With PBEsol on r²SCAN+rVV10 geometries, we obtain for the 8-formula-unit anatase TiO2 cell containing 1 substitutional Y_Ti and 1 interstitial H_i (space group P1, fully optimized lattice, most stable atomic arrangement found, axes referred to ideal anatase with a ≤ b) (remark: not checked against measurements) a ⟨Z*aa⟩ of Ti of 6.01 e, a ⟨Z*bb⟩ of Ti of 6.26 e, an average Born effective charge of Ti along the c axis of 5.44 e, a ⟨Z*aa⟩ of Y of 3.71 e, a ⟨Z*bb⟩ of Y of 4.24 e and an average Born effective charge of Y along the c axis of 4.24 e. Calculations on rutile-phase TiO2 containing 2 Dy in place of Ti and 1 vacant O site per 16 formula units (most stable ordering identified (P1), optimized at zero stress, undistorted rutile axes labeled so that a ≤ b) with PBEsol on r²SCAN+rVV10 geometries (remark: not checked against measurements; the rutile cell is partly reconstructed; the rutile cell can't hold a distortion that may lower it) yield a ⟨Z*aa⟩ of Ti of 5.64 e, a ⟨Z*bb⟩ of Ti of 5.58 e, an average Born effective charge of Ti along the c axis of 6.64 e, a ⟨Z*aa⟩ of Dy of 4.11 e, a ⟨Z*bb⟩ of Dy of 4.16 e and an average Born effective charge of Dy along the c axis of 4.88 e. Calculations on anatase TiO2 with 4 interstitial H and 1 Ti vacancy in 16 formula units (lowest arrangement found, stress-free, space group P-4, the ideal anatase cell's axes a ≤ b) with PBEsol on r²SCAN+rVV10 geometries (remark: not checked against measurements) yield a ⟨Z*aa⟩ of Ti of 6.50 e, a ⟨Z*bb⟩ of Ti of 6.50 e, an average Born effective charge of Ti along the c axis of 5.44 e, a ⟨Z*aa⟩ of O of -3.16 e, a ⟨Z*bb⟩ of O of -3.16 e and an average Born effective charge of O along the c axis of -2.62 e. With PBEsol on r²SCAN+rVV10 geometries, we obtain for the 8-formula-unit anatase TiO2 cell containing 2 Lu_Ti and 1 oxygen vacancy (V_O) (space group P1, fully optimized lattice, most stable atomic arrangement found, axes referred to ideal anatase with a ≤ b) (remark: not checked against measurements; the anatase cell is probably only metastable; the anatase cell is partly reconstructed) a ⟨Z*aa⟩ of Ti of 5.06 e, a ⟨Z*bb⟩ of Ti of 4.92 e, an average Born effective charge of Ti along the c axis of 5.04 e, a ⟨Z*aa⟩ of Lu of 4.21 e, a ⟨Z*bb⟩ of Lu of 3.78 e and an average Born effective charge of Lu along the c axis of 4.30 e. With PBEsol on r²SCAN+rVV10 geometries, we obtain for rutile TiO2 ((110) film clamped to the lattice of SnO2, space group Ima2, the ideal rutile cell's axes a ≤ b) (remark: not checked against measurements) a ⟨Z*aa⟩ of Ti of 5.86 e, a ⟨Z*bb⟩ of Ti of 5.86 e, an average Born effective charge of Ti along the c axis of 5.85 e, a ⟨Z*aa⟩ of O of -2.93 e, a ⟨Z*bb⟩ of O of -2.93 e and an average Born effective charge of O along the c axis of -2.92 e. Calculations on rutile-phase TiO2 containing 1 Ta in place of Ti and 1 N in place of O per 16 formula units (lowest-energy configuration found, relaxed to zero stress, space group Cm, parent rutile axes with a ≤ b) with PBEsol on r²SCAN+rVV10 geometries (remark: not checked against measurements) yield a ⟨Z*aa⟩ of Ti of 6.17 e, a ⟨Z*bb⟩ of Ti of 6.17 e, an average Born effective charge of Ti along the c axis of 7.49 e, a ⟨Z*aa⟩ of Ta of 7.45 e, a ⟨Z*bb⟩ of Ta of 7.45 e and an average Born effective charge of Ta along the c axis of 9.02 e. With PBEsol on r²SCAN+rVV10 geometries, we obtain for rutile-type TiO2 with 4 Ge substituted for Ti per 8 formula units (one SQS realization, zero-stress geometry, s.g. Cm, axes in the parent rutile setting with a ≤ b) (remark: not checked against measurements) a ⟨Z*aa⟩ of Ti of 5.64 e, a ⟨Z*bb⟩ of Ti of 5.64 e, an average Born effective charge of Ti along the c axis of 6.91 e, a ⟨Z*aa⟩ of Ge of 4.60 e, a ⟨Z*bb⟩ of Ge of 4.60 e and an average Born effective charge of Ge along the c axis of 4.90 e. Calculations on TiO2 (anatase) ((100) film at +1% biaxial strain, space group Imma, the ideal anatase cell's axes) with PBEsol on r²SCAN+rVV10 geometries (remark: not checked against measurements) yield a ⟨Z*aa⟩ of Ti of 6.66 e, a ⟨Z*bb⟩ of Ti of 6.41 e, an average Born effective charge of Ti along the c axis of 5.72 e, a ⟨Z*aa⟩ of O of -3.33 e, a ⟨Z*bb⟩ of O of -3.21 e and an average Born effective charge of O along the c axis of -2.86 e. Calculations on Sr3Ti2O7:Ca (Ruddlesden-Popper structure, 1 Ca in place of Sr per 2 f.u.) (stress-free, space group P1, the ideal Ruddlesden-Popper cell's axes a ≤ b) with PBEsol on r²SCAN+rVV10 geometries (remark: not checked against measurements) yield a ⟨Z*aa⟩ of Ti of 7.02 e, a ⟨Z*bb⟩ of Ti of 7.01 e, an average Born effective charge of Ti along the c axis of 5.84 e, a ⟨Z*aa⟩ of O of -3.05 e, a ⟨Z*bb⟩ of O of -3.05 e and an average Born effective charge of O along the c axis of -2.82 e. With PBEsol on r²SCAN+rVV10 geometries, we obtain for anatase-type TiO2 doped with 1 Ti-site Ba and 2 O-site F per 8 formula units (lowest-energy configuration found, relaxed to zero stress, space group P-42m, parent anatase axes with a ≤ b) (remark: not checked against measurements) a ⟨Z*aa⟩ of Ti of 6.17 e, a ⟨Z*bb⟩ of Ti of 6.17 e, an average Born effective charge of Ti along the c axis of 5.63 e, a ⟨Z*aa⟩ of Ba of 2.57 e, a ⟨Z*bb⟩ of Ba of 2.57 e and an average Born effective charge of Ba along the c axis of 3.20 e. With DFT (PBEsol), we obtain for TiO2 (anatase, 8 f.u.) with 2 of the Ti sites occupied by Ba and 2 of the O sites vacant (lowest-energy configuration found, relaxed to zero stress, space group P-1, parent anatase axes with a ≤ b) (remark: not checked against measurements; the anatase cell is probably only metastable) a ⟨Z*aa⟩ of Ti of 4.95 e, a ⟨Z*bb⟩ of Ti of 4.38 e, an average Born effective charge of Ti along the c axis of 5.06 e, a ⟨Z*aa⟩ of Ba of 3.16 e, a ⟨Z*bb⟩ of Ba of 2.47 e and an average Born effective charge of Ba along the c axis of 3.06 e. With PBEsol on r²SCAN+rVV10 geometries, we obtain for a (001) superlattice of rutile TiO2 and GeO2 (3 and 3 cation planes in turn, stress-free, space group Amm2, the ideal rutile cell's axes a ≤ b) (remark: not checked against measurements) a ⟨Z*aa⟩ of Ti of 5.92 e, a ⟨Z*bb⟩ of Ti of 5.92 e, an average Born effective charge of Ti along the c axis of 5.98 e, a ⟨Z*aa⟩ of Ge of 4.28 e, a ⟨Z*bb⟩ of Ge of 4.28 e and an average Born effective charge of Ge along the c axis of 5.50 e. With PBEsol on r²SCAN+rVV10 geometries, we obtain for gadolinium- and tantalum-doped TiO2 anatase (1 Gd and 1 Ta in place of titanium in 8 formula units) (space group P1, fully optimized lattice, most stable atomic arrangement found, axes referred to ideal anatase with a ≤ b) (remark: not checked against measurements) a ⟨Z*aa⟩ of Ti of 6.24 e, a ⟨Z*bb⟩ of Ti of 6.16 e, an average Born effective charge of Ti along the c axis of 5.22 e, a ⟨Z*aa⟩ of Gd of 3.85 e, a ⟨Z*bb⟩ of Gd of 4.17 e and an average Born effective charge of Gd along the c axis of 4.36 e. Calculations on perovskite SrTiO3 with 1 La for Sr and 1 Al for Ti in 4 formula units (lowest arrangement found, (001) film at -2% biaxial strain, space group P2, pseudocubic axes a ≤ b) with PBEsol on r²SCAN+rVV10 geometries (remark: not checked against measurements; for one orientation of the dopants) yield a ⟨Z*aa⟩ of Ti of 6.42 e, a ⟨Z*bb⟩ of Ti of 6.73 e, an average Born effective charge of Ti along the c axis of 6.14 e, a ⟨Z*aa⟩ of Al of 3.91 e, a ⟨Z*bb⟩ of Al of 3.84 e and an average Born effective charge of Al along the c axis of 3.94 e. With PBEsol on r²SCAN+rVV10 geometries, we obtain for scandium- and tungsten-doped TiO2 anatase (2 Sc and 1 W in place of titanium in 16 formula units) (lowest-energy configuration found, relaxed to zero stress, space group P-4m2, parent anatase axes with a ≤ b) (remark: not checked against measurements; functionals give different space groups) a ⟨Z*aa⟩ of Ti of 6.46 e, a ⟨Z*bb⟩ of Ti of 6.46 e, an average Born effective charge of Ti along the c axis of 5.46 e, a ⟨Z*aa⟩ of Sc of 4.64 e, a ⟨Z*bb⟩ of Sc of 4.64 e and an average Born effective charge of Sc along the c axis of 4.36 e. Calculations on yttrium- and phosphorus-doped TiO2 anatase (1 Y and 1 P in place of titanium in 8 formula units) (lowest in energy of the configurations sampled, Cm structure relaxed to zero stress, undistorted anatase axes a ≤ b) with PBEsol on r²SCAN+rVV10 geometries (remark: not checked against measurements; the anatase cell is partly reconstructed) yield a ⟨Z*aa⟩ of Ti of 6.23 e, a ⟨Z*bb⟩ of Ti of 5.90 e, an average Born effective charge of Ti along the c axis of 4.32 e, a ⟨Z*aa⟩ of Y of 4.03 e, a ⟨Z*bb⟩ of Y of 3.86 e and an average Born effective charge of Y along the c axis of 4.63 e. With PBEsol on r²SCAN+rVV10 geometries, we obtain for the 8-formula-unit anatase TiO2 cell containing 1 substitutional Lu_Ti and 1 interstitial H_i (lowest in energy of the configurations sampled, Cm structure relaxed to zero stress, undistorted anatase axes a ≤ b) (remark: not checked against measurements) a ⟨Z*aa⟩ of Ti of 6.06 e, a ⟨Z*bb⟩ of Ti of 6.31 e, an average Born effective charge of Ti along the c axis of 5.47 e, a ⟨Z*aa⟩ of Lu of 3.74 e, a ⟨Z*bb⟩ of Lu of 4.19 e and an average Born effective charge of Lu along the c axis of 4.13 e. With PBEsol on r²SCAN+rVV10 geometries, we obtain for anatase TiO2 with 1 Y for Ti and 1 interstitial H in 16 formula units (lowest arrangement found, stress-free, space group Pm, the ideal anatase cell's axes a ≤ b) (remark: not checked against measurements) a ⟨Z*aa⟩ of Ti of 6.26 e, a ⟨Z*bb⟩ of Ti of 6.35 e, an average Born effective charge of Ti along the c axis of 5.57 e, a ⟨Z*aa⟩ of Y of 3.96 e, a ⟨Z*bb⟩ of Y of 4.50 e and an average Born effective charge of Y along the c axis of 4.18 e. With PBEsol on r²SCAN+rVV10 geometries, we obtain for perovskite SrTiO3 with 1 Ti replaced by Hf in a supercell of 4 formula units (strained (001) film lattice-matched in plane to SrRuO3, P4 space group, indexed on the pseudocubic cell with a ≤ b) (remark: not checked against measurements; functionals give different space groups; for one orientation of the dopants) a ⟨Z*aa⟩ of Ti of 6.87 e, a ⟨Z*bb⟩ of Ti of 6.87 e, an average Born effective charge of Ti along the c axis of 6.18 e, a ⟨Z*aa⟩ of O of -3.08 e, a ⟨Z*bb⟩ of O of -3.08 e and an average Born effective charge of O along the c axis of -2.96 e. With PBEsol on r²SCAN+rVV10 geometries, we obtain for rutile-type TiO2 with 1 Sn substituted for Ti per 8 formula units (pseudomorphic (101) film on MoO2, P1 symmetry, referred to the ideal rutile axes) (remark: not checked against measurements; for one orientation of the dopants) a ⟨Z*aa⟩ of Ti of 5.26 e, a ⟨Z*bb⟩ of Ti of 5.50 e, an average Born effective charge of Ti along the c axis of 7.23 e, a ⟨Z*aa⟩ of Sn of 4.45 e, a ⟨Z*bb⟩ of Sn of 4.89 e and an average Born effective charge of Sn along the c axis of 5.20 e. With PBEsol on r²SCAN+rVV10 geometries, we obtain for lead- and tantalum-doped TiO2 anatase (1 Pb and 2 Ta in place of titanium in 8 formula units) (space group P2, fully optimized lattice, most stable atomic arrangement found, axes referred to ideal anatase with a ≤ b) (remark: not checked against measurements) a ⟨Z*aa⟩ of Ti of 6.06 e, a ⟨Z*bb⟩ of Ti of 6.06 e, an average Born effective charge of Ti along the c axis of 5.18 e, a ⟨Z*aa⟩ of Ta of 7.56 e, a ⟨Z*bb⟩ of Ta of 7.56 e and an average Born effective charge of Ta along the c axis of 6.90 e. With PBEsol on r²SCAN+rVV10 geometries, we obtain for TiO2 (anatase, 8 f.u.) with 4 of the Ti sites occupied by Ga and 2 of the O sites vacant (space group P1, fully optimized lattice, most stable atomic arrangement found, axes referred to ideal anatase with a ≤ b) (remark: not checked against measurements; the anatase cell is probably only metastable; the anatase cell is partly reconstructed) a ⟨Z*aa⟩ of Ti of 4.53 e, a ⟨Z*bb⟩ of Ti of 5.10 e, an average Born effective charge of Ti along the c axis of 5.62 e, a ⟨Z*aa⟩ of Ga of 3.44 e, a ⟨Z*bb⟩ of Ga of 3.31 e and an average Born effective charge of Ga along the c axis of 3.31 e. With PBEsol on r²SCAN+rVV10 geometries, we obtain for rutile-phase TiO2 containing 1 Be in place of Ti and 1 vacant O site per 12 formula units (most stable ordering identified (P1), optimized at zero stress, undistorted rutile axes labeled so that a ≤ b) (remark: not checked against measurements) a ⟨Z*aa⟩ of Ti of 5.68 e, a ⟨Z*bb⟩ of Ti of 5.64 e, an average Born effective charge of Ti along the c axis of 6.88 e, a ⟨Z*aa⟩ of Be of 2.37 e, a ⟨Z*bb⟩ of Be of 1.74 e and an average Born effective charge of Be along the c axis of 2.62 e. Calculations on SrTiO3 in the perovskite structure with 1 Y and 1 Al substituting for Sr and Ti, respectively, per 8 f.u. (SG P1, 1 SQS cell, unstressed, pc axes a ≤ b ≤ c) with PBEsol on r²SCAN+rVV10 geometries (remark: not checked against measurements) yield a ⟨Z*aa⟩ of Ti of 6.80 e, a ⟨Z*bb⟩ of Ti of 6.79 e, an average Born effective charge of Ti along the c axis of 6.49 e, a ⟨Z*aa⟩ of Al of 3.91 e, a ⟨Z*bb⟩ of Al of 3.92 e and an average Born effective charge of Al along the c axis of 3.98 e. Calculations on the 8-formula-unit anatase TiO2 cell containing 1 substitutional B_Ti and 1 interstitial H_i (space group P1, fully optimized lattice, most stable atomic arrangement found, axes referred to ideal anatase with a ≤ b) with PBEsol on r²SCAN+rVV10 geometries (remark: not checked against measurements) yield a ⟨Z*aa⟩ of Ti of 5.97 e, a ⟨Z*bb⟩ of Ti of 6.38 e, an average Born effective charge of Ti along the c axis of 5.24 e, a ⟨Z*aa⟩ of B of 2.92 e, a ⟨Z*bb⟩ of B of 2.07 e and an average Born effective charge of B along the c axis of 3.23 e. Calculations on the 8-formula-unit anatase TiO2 cell containing 2 substitutional Al_Ti and 2 interstitial H_i (space group P21, fully optimized lattice, most stable atomic arrangement found, axes referred to ideal anatase with a ≤ b) with PBEsol on r²SCAN+rVV10 geometries (remark: not checked against measurements) yield a ⟨Z*aa⟩ of Ti of 6.51 e, a ⟨Z*bb⟩ of Ti of 6.51 e, an average Born effective charge of Ti along the c axis of 4.65 e, a ⟨Z*aa⟩ of Al of 2.78 e, a ⟨Z*bb⟩ of Al of 2.78 e and an average Born effective charge of Al along the c axis of 3.97 e. With PBEsol on r²SCAN+rVV10 geometries, we obtain for an anatase cell of 8 TiO2 units with 1 of its titanium atoms replaced by zirconium ((001) film at +2% biaxial strain, space group P2, the ideal anatase cell's axes a ≤ b) (remark: not checked against measurements) a ⟨Z*aa⟩ of Ti of 6.22 e, a ⟨Z*bb⟩ of Ti of 6.22 e, an average Born effective charge of Ti along the c axis of 5.66 e, a ⟨Z*aa⟩ of Zr of 5.93 e, a ⟨Z*bb⟩ of Zr of 5.93 e and an average Born effective charge of Zr along the c axis of 5.93 e. Calculations on rutile TiO2 ((111) film strained 25% of the way to the lattice of RuO2, space group C2/m, the ideal rutile cell's axes a ≤ b) with PBEsol on r²SCAN+rVV10 geometries (remark: not checked against measurements; its symmetry isn't settled) yield a ⟨Z*aa⟩ of Ti of 6.30 e, a ⟨Z*bb⟩ of Ti of 6.30 e, an average Born effective charge of Ti along the c axis of 7.62 e, a ⟨Z*aa⟩ of O of -3.15 e, a ⟨Z*bb⟩ of O of -3.15 e and an average Born effective charge of O along the c axis of -3.81 e. Calculations on a perovskite SrTiO3/BaZrO3 (111) superlattice (3 and 1 cation planes in turn, stress-free, space group R3, pseudocubic axes a ≤ b ≤ c) with PBEsol on r²SCAN+rVV10 geometries (remark: not checked against measurements) yield a ⟨Z*aa⟩ of Ti of 6.97 e, a ⟨Z*bb⟩ of Ti of 6.97 e, an average Born effective charge of Ti along the c axis of 6.97 e, a ⟨Z*aa⟩ of Zr of 6.77 e, a ⟨Z*bb⟩ of Zr of 6.76 e and an average Born effective charge of Zr along the c axis of 6.77 e. Calculations on perovskite SrTiO3 with 3 Sr replaced by Ba in a supercell of 4 formula units (lowest arrangement found, (001) film at 0% biaxial strain, space group Pm, pseudocubic axes a ≤ b) with PBEsol on r²SCAN+rVV10 geometries (remark: not checked against measurements; for one orientation of the dopants) yield a ⟨Z*aa⟩ of Ti of 6.43 e, a ⟨Z*bb⟩ of Ti of 6.43 e, an average Born effective charge of Ti along the c axis of 6.46 e, a ⟨Z*aa⟩ of O of -3.06 e, a ⟨Z*bb⟩ of O of -3.06 e and an average Born effective charge of O along the c axis of -3.07 e. Calculations on rutile TiO2 with 1 Zn for Ti and 2 F for O in 8 formula units (lowest arrangement found, stress-free, space group C2/m, the ideal rutile cell's axes a ≤ b) with PBEsol on r²SCAN+rVV10 geometries (remark: not checked against measurements) yield a ⟨Z*aa⟩ of Ti of 5.67 e, a ⟨Z*bb⟩ of Ti of 5.67 e, an average Born effective charge of Ti along the c axis of 7.02 e, a ⟨Z*aa⟩ of Zn of 2.65 e, a ⟨Z*bb⟩ of Zn of 2.65 e and an average Born effective charge of Zn along the c axis of 2.78 e. With PBEsol on r²SCAN+rVV10 geometries, we obtain for beryllium- and tungsten-doped TiO2 anatase (1 Be and 1 W in place of titanium in 8 formula units) (space group P1, fully optimized lattice, most stable atomic arrangement found, axes referred to ideal anatase with a ≤ b) (remark: not checked against measurements) a ⟨Z*aa⟩ of Ti of 6.37 e, a ⟨Z*bb⟩ of Ti of 6.56 e, an average Born effective charge of Ti along the c axis of 5.41 e, a ⟨Z*aa⟩ of Be of 2.70 e, a ⟨Z*bb⟩ of Be of 2.25 e and an average Born effective charge of Be along the c axis of 2.37 e.